{"compound": "gas-phase reaction NbF5(py) → NbF5 + pyridine", "system": "py: pyridine", "method": "a collision-limit estimate on PBE0-D3(BJ)", "remark": "not checked against measurements", "log10 of the upper limit to the high-pressure-limit rate constant (s⁻¹) at 200 °C": 5.2, "log10 of the upper limit to the high-pressure-limit rate constant (s⁻¹) at 300 °C": 7.5, "log10 of the upper limit to the high-pressure-limit rate constant (s⁻¹) at 400 °C": 9.1}